Computed values

Compound	Symmetry	Case	Functional	Result
SnGe4S4Te	Cm	neutral Ge vacancy (site 1 of 4), 30-atom cell	DFT-PBEsol	average outward displacement of the defect's nearest neighbors 0.016 Å; max. displacement of host atoms 0.287 Å
rhombohedral Ti3InS6(11-20) surface	R-3	d_slab = 8.7 Å	DFT-PBEsol	specific surface energy 0.5 J/m²
Ta4AlGe	I422	-	BEEF-vdW	near-Fermi-level density of states (DOS, window half-width ≈ 0.4 eV) 0.619 states/eV per atom
tetragonal Mg2ZnN2	I4/mmm	-	DFT-r2SCAN	E_form -0.6 eV/atom